DFT results

* La3ScO [#221], (100) face: the study of a molecule's splitting in DFT (r²SCAN, on a path from the gas that only a learned potential relaxed) (remark: on the LaSc side of (100)) dissociative adsorption barrier of gas-phase H2 (r2SCAN) 0 eV
* Ag2BeGeTe4 [#82], (100) face: r²SCAN (remark: on (100), next to Be and Te) dissociative adsorption barrier of gas-phase H2 (r2SCAN) 1.04 eV, energy of the H2 dissociation transition state with the r2SCAN functional 1.04 eV, EFS(H2 dissociation, adjacent fragments, r²SCAN) 0.96 eV
* Y3P2S [Immm], (103) surface: r²SCAN (remark: on (103), next to P and Y) dissociative adsorption barrier of gas-phase H2 (r2SCAN) 1.543 eV, kinetic barrier to dissociation of surface-bound H2 with the r2SCAN meta-GGA 1.72 eV, energy of the H2 dissociation transition state with the r2SCAN functional 1.54 eV, EFS(H2 dissociation, adjacent fragments, r²SCAN) 1.36 eV
* Cu2GeTe2S [#9], (001) face: r²SCAN (remark: on the Cu2Ge side of (001), next to Cu and Ge) dissociative adsorption barrier of gas-phase H2 (r2SCAN) 1.227 eV, energy of the H2 dissociation transition state with the r2SCAN functional 1.23 eV, EFS(H2 dissociation, adjacent fragments, r²SCAN) 0.93 eV
* Bi5S8 [#216], (100) face: r²SCAN (remark: on (100), nearest to S) dissociative adsorption barrier of gas-phase H2 (r2SCAN) 0.918 eV, energy of the H2 dissociation transition state with the r2SCAN functional 0.92 eV
* Th2NiP2 [P63/mmc], (10-14) surface: the study of a molecule's splitting in DFT (r²SCAN, on a path from the gas that only a learned potential relaxed) (remark: on (10−14)) dissociative adsorption barrier of gas-phase H2 (r2SCAN) 0 eV
* CuAlTeS [Cc], (010) surface: r²SCAN (remark: on (010), next to Al and Te) dissociative adsorption barrier of gas-phase H2 (r2SCAN) 1.033 eV, EFS(H2 dissociation, adjacent fragments, r²SCAN) 0.64 eV, energy of the H2 dissociation transition state with the r2SCAN functional 1.03 eV
* MnP-type IrSi [Pnma], (011) surface: r²SCAN (remark: on (011), nearest to Ir) dissociative adsorption barrier of gas-phase H2 (r2SCAN) 0.08 eV, energy of the H2 dissociation transition state with the r2SCAN functional 0.08 eV
* Cs4Au7Sn2 [#166], (0001) face: r²SCAN (remark: on (0001), next to Au and Sn) dissociative adsorption barrier of gas-phase H2 (r2SCAN) 1.595 eV, EFS(H2 dissociation, adjacent fragments, r²SCAN) 0.67 eV, energy of the H2 dissociation transition state with the r2SCAN functional 1.60 eV
* Zn2GeS4 [#121], (001) face: r²SCAN (remark: on (001), next to S and Zn) dissociative adsorption barrier of gas-phase H2 (r2SCAN) 0.761 eV, energy of the H2 dissociation transition state with the r2SCAN functional 0.76 eV, EFS(H2 dissociation, adjacent fragments, r²SCAN) 0.50 eV
* LaNi3Ge2 [#74], (101) face: r²SCAN (remark: on (101), with the saddle 0.09 eV below the gas) dissociative adsorption barrier of gas-phase H2 (r2SCAN) 0 eV
* Zr5Sn3C [P63/mcm], (10-10) surface: the study of a molecule's splitting in DFT (r²SCAN, on a path from the gas that only a learned potential relaxed) (remark: on (10−10)) dissociative adsorption barrier of gas-phase H2 (r2SCAN) 0 eV
* Li2ZnGeTe4 [#82], (100) face: r²SCAN (remark: on (100), next to Li, Te and Zn) dissociative adsorption barrier of gas-phase H2 (r2SCAN) 0.818 eV, kinetic barrier to dissociation of surface-bound H2 with the r2SCAN meta-GGA 1.04 eV, energy of the H2 dissociation transition state with the r2SCAN functional 0.82 eV, EFS(H2 dissociation, adjacent fragments, r²SCAN) 0.22 eV
* zinc blende beryllium polonide, (110) face: r²SCAN (remark: on (110), next to Be and Po) dissociative adsorption barrier of gas-phase H2 (r2SCAN) 1.055 eV, EFS(H2 dissociation, adjacent fragments, r²SCAN) 0.97 eV, energy of the H2 dissociation transition state with the r2SCAN functional 1.05 eV
* LaCu5Sn [#194], (10-10) face: r²SCAN (remark: on (10−10), nearest to Cu) dissociative adsorption barrier of gas-phase H2 (r2SCAN) 0.094 eV, kinetic barrier to dissociation of surface-bound H2 with the r2SCAN meta-GGA 0.21 eV, energy of the H2 dissociation transition state with the r2SCAN functional 0.09 eV
* Hf2ZrN2 [R-3m], (01-15) surface: r²SCAN (remark: on (01−15), with the saddle 0.03 eV below the gas) dissociative adsorption barrier of gas-phase H2 (r2SCAN) 0 eV
* Hf2Ta2C3 [#166], (10-17) face: r²SCAN (remark: on (10−17), with the saddle 0.21 eV below the gas) dissociative adsorption barrier of gas-phase H2 (r2SCAN) 0 eV
* RbNi2In9 [#191], (10-10) face: r²SCAN (remark: on (10−10), nearest to Ni) dissociative adsorption barrier of gas-phase H2 (r2SCAN) 0.487 eV
* Cu2HgGeTe2Se2 [#5], (100) face: r²SCAN (remark: on (100), next to Cu and Se) dissociative adsorption barrier of gas-phase H2 (r2SCAN) 1.586 eV, EFS(H2 dissociation, adjacent fragments, r²SCAN) 1.51 eV, energy of the H2 dissociation transition state with the r2SCAN functional 1.59 eV
* Sr5Cu2O8 [I4/mmm], (100) surface: r²SCAN (remark: on (100), with the saddle 0.04 eV below the gas) dissociative adsorption barrier of gas-phase H2 (r2SCAN) 0 eV
* Mg3ZnTe4 [#215], (110) face: r²SCAN (remark: on (110), next to Mg and Te) dissociative adsorption barrier of gas-phase H2 (r2SCAN) 0.55 eV, kinetic barrier to dissociation of surface-bound H2 with the r2SCAN meta-GGA 0.75 eV, energy of the H2 dissociation transition state with the r2SCAN functional 0.55 eV, EFS(H2 dissociation, adjacent fragments, r²SCAN) 0.55 eV
* CeCuGeH [#164], (0001) face: r²SCAN (remark: on the Cu side of (0001), next to Cu) dissociative adsorption barrier of gas-phase H2 (r2SCAN) 0.418 eV, energy of the H2 dissociation transition state with the r2SCAN functional 0.42 eV
* Sc9Mg3O2 [P-3m1], (10-11) surface: r²SCAN (remark: on the Sc3O side of (10−11), with the saddle 0.15 eV below the gas) dissociative adsorption barrier of gas-phase H2 (r2SCAN) 0 eV
* K3BiAs6Se12 [#147], (0001) face: r²SCAN (remark: on (0001), next to Se) dissociative adsorption barrier of gas-phase H2 (r2SCAN) 1.732 eV, EFS(H2 dissociation, adjacent fragments, r²SCAN) 1.33 eV, energy of the H2 dissociation transition state with the r2SCAN functional 1.73 eV